First-principles data

W3S4Se2, antimony-for-selenium substitution (Sb_Se) in a sheet, 12.5% Sb doping by PBEsol (remark: doubtful) → work function 5.67 eV
PtNi3, (111) surface slab, roughly 8 Å in thickness, outermost Pt sites occupied by Fe by PBEsol → work function 5.13 eV